Formula	Case	Functional	Shortest bond from adsorbate C to surface Ir [Å]
(1,5-cyclooctadiene)(ethylcyclopentadienyl)iridium adsorbed on Ir(111), with a quarter layer of O in fcc hollows (2×2)	coverage 0.98 per nm², intact	vdW-DF2	2.39